First-principles data

HSE06+D3 gives tetragonal NaCuMgSnS4 (I-4) a magnetic moment per atom of 0.00 μB/atom.

r²SCANh predicts that In3AsTe3 (Cm) has a magnetic moment per atom of 0.00 μB/atom.

r2SCAN meta-GGA gives Zr11Ge5O32 (P-4) a magnetic moment per atom of 0.00 μB/atom.

r2SCAN meta-GGA predicts that tetragonal Li10Sr5Ge4SiO20 (I-4) has a magnetic moment per atom of 0.00 μB/atom.

HSE06 hybrid DFT gives rhombohedral Ba4CaZnSe2O12 (R-3m) a magnetic moment per atom of 0.00 μB/atom.

r²SCAN+rVV10 predicts that monoclinic AgMgInSe3 (Cm) has a magnetic moment per atom of 0.00 μB/atom.

HSE06 hybrid DFT predicts that LiGdGeSiN4 (I-4) (remark: the magnetic order is undecided) has a magnetic moment per atom of 0.00 μB/atom.

r2SCAN meta-GGA gives Ti10SiSb5 (I422) (remark: the magnetic order is undecided) a magnetic moment per atom of 0.04 μB/atom.

DFT (PBEsol) predicts that Ni4Cu14Be16TlBi (P4mm) has a magnetic moment per atom of 0.00 μB/atom.

r2SCAN meta-GGA predicts that orthorhombic LaSc4O6 (Cmcm) has a magnetic moment per atom of 0.00 μB/atom.

r2SCAN meta-GGA predicts that tetragonal TaNi4IrBi2 (P4/mmm) has a magnetic moment per atom of 0.00 μB/atom.

HSE06+D3 predicts that monoclinic LaBiO4 (P2/c) has a magnetic moment per atom of 0.00 μB/atom.